DFT results

altaite (PbTe) by PBEsol -> Poisson's ratio (Hill average) 0.247, longitudinal speed of sound in a polycrystal 3.126 km/s, transverse speed of sound in a polycrystal 1.811 km/s, elastic Debye temperature 185.7 K [observed: Poisson's ratio = 0.28 (300 K, from measured sound speeds, ultrasonic pulse-echo), longitudinal speed of sound = 2900 m/s (NaCl type), transverse speed of sound = 1610 m/s (300 K, ultrasonic pulse-echo), Debye temperature = 127 K (NaCl type, 298 K, diffraction, X-ray Debye-Waller factors)]
rhombohedral Cr6PAs5 (space group R32) by r²SCAN -> density of states within about 0.4 eV of the Fermi level 0.469 states/eV per atom, spin polarisation near the Fermi level 34.33 %, largest spin moment on one atom 2.838 μB
rhombohedral NbNaN2 (space group R-3m) by PBEsol -> volume 12 Å³ per atom
sulvanite-type Cu3TaSe4 (space group P-43m), +0.8% uniaxial strain along [111] by r²SCAN+D3(BJ) -> static dielectric constant 7
CoF2 (space group P42/mnm), -1.2% biaxial strain in the (001) plane by PBEsol+U -> net magnetic moment 0.0 μB per atom
monoclinic Pd5Co2Fe3 (space group C2/m), -0.8% (100) biaxial strain by PBE -> volume 14 Å³ per atom
hexagonal TaYSe4 (space group P-6m2), in the unit cell of InTaSe4 by rev-vdW-DF2 -> density of states within about 0.2 eV of the Fermi level 1.035 states/eV per atom
orthorhombic Zn4MgSeTe4 (space group Imm2), under uniaxial strain of +1.2% in the [001] direction by PBE -> lattice constant a 4.336 Å, lattice constant b 4.338 Å, lattice constant c 31.17 Å, density 4.958 g/cm³, mean distance to the nearest neighbour 2.649 Å, shortest distance from Mg to its first shell of neighbours 2.788 Å
trigonal ZnBeO2 (space group P3m1) by r²SCAN+D3(BJ) -> calculated band gap 2.8 eV
orthorhombic Zr2LaNaO6 (space group Pmma), Pmma ordering, 67% unlike pairs by LDA -> hole mass (harmonic mean over directions) 1.800 m_e
orthorhombic TaScB2 (space group Pmn21), -0.75% (010) biaxial strain by PBEsol -> density of states within about 0.2 eV of the Fermi level 0.506 states/eV per atom, energy relative to the unstrained cell 2.074 meV/atom, mean in-plane stress, positive in tension -3.668 GPa
orthorhombic InSrGe (space group Pnma), under uniaxial strain of +1% in the [100] direction by MACE-MPA-0 (machine-learned potential) -> energy relative to the unstrained cell 0.422 meV/atom, uniaxial stress, positive in tension 0.489 GPa
orthorhombic TiZr2HfN4 (space group Cmme) by BLYP -> formation energy -1.9 eV per atom
Sn3PbO4, nanosheet by PBE (remark: doubtful) -> electron affinity 2.1 eV
MgZn2Te3 (space group Imm2), +1% biaxial strain in the (001) plane by mBJ -> hole mass (harmonic mean over directions) 0.380 m_e
trigonal Zn3Mg5S7Se (space group P3m1) by PBE -> calculated band gap 2.0 eV
rhombohedral CdPbSeTe (space group R3m), P = 6 GPa by PBE -> lattice constant a 4.228 Å, lattice constant c 20.52 Å, density 8.249 g/cm³, mean distance to the nearest neighbour 2.908 Å, shortest distance from Te to its first shell of neighbours 2.965 Å, longest distance from Te to its first shell of neighbours 3.135 Å
tetragonal La2Sb (space group I4/mmm) by PW91 -> density of states within about 0.2 eV of the Fermi level 1.374 states/eV per atom
AlAs by PBEsol0 -> calculated band gap 2.7 eV [observed: band gap = 2.15 eV (300 K)]
orthorhombic Ti2PbBaO6 (space group Pmm2), uniaxial ε_[001] = +2%, ε_⊥ = 0 by SevenNet-0 (machine-learned potential) (remark: doubtful: it relaxed to a cell whose proportions differ from the given one's by over 8%) -> energy relative to the unstrained cell 0.368 meV/atom, uniaxial stress, positive in tension 0.412 GPa
tetragonal WO3 (space group P4/nmm), under uniaxial strain of +3% in the [110] direction by PBEsol (remark: doubtful) -> lattice constant a 5.438 Å, lattice constant c 3.803 Å, density 6.847 g/cm³, mean distance to the nearest neighbour 1.908 Å, shortest distance from W to its first shell of neighbours 1.894 Å, longest distance from W to its first shell of neighbours 1.944 Å [observed: unstrained WO3 (P21/c): density = 7.3 g/cm³; unstrained WO3 (tetragonal, P4/nmm): a = 5.25, c = 3.915 Å (above 700 °C)]
trigonal WSiC2 (space group P3m1), P3m1 ordering, 38% unlike pairs by TPSS -> density of states within about 0.4 eV of the Fermi level 0.377 states/eV per atom
trigonal ScGaN2 (space group P3m1) by PBEsol -> volume 10 Å³ per atom
monoclinic PdPt3GeSi3 (space group Pm) by PET-OMat-S (machine-learned potential) -> volume 16 Å³ per atom
orthorhombic AlNiK2F7 (space group Imma) by PBE+U -> volume 14 Å³ per atom
trigonal Zn3Cd2MnO6 (space group P3m1) by PBE -> volume 14 Å³ per atom
Mg6Ni16Ge7 (space group Fm-3m) by PBE -> volume 13 Å³ per atom
Mg3Zn5S8 (space group Pm) by HSE06@PBE -> calculated band gap 3.5 eV
hexagonal RuTa4N5 (space group P-6m2) by PBEsol -> density of states within about 0.2 eV of the Fermi level 0.396 states/eV per atom
NaY3S3TeSe (space group P-6) by PET-OMAD-S (machine-learned potential) -> formation energy -1.3 eV per atom
monoclinic Mo4Se3Te5 (space group Pm) by PBE+D3(BJ) -> lattice constant a 6.221 Å, lattice constant b 3.374 Å, lattice constant c 13.13 Å, density 7.627 g/cm³, mean distance to the nearest neighbour 2.621 Å, β of the conventional cell 96.21 °
SrCd2F6 (space group P-3m1), on the lattice of SrCa2F6 by SevenNet-l3i5 (machine-learned potential) -> elastic constant C44 35.63 GPa, Poisson's ratio (Hill average) 0.357, longitudinal speed of sound in a polycrystal 4.690 km/s, transverse speed of sound in a polycrystal 2.211 km/s, elastic Debye temperature 301.0 K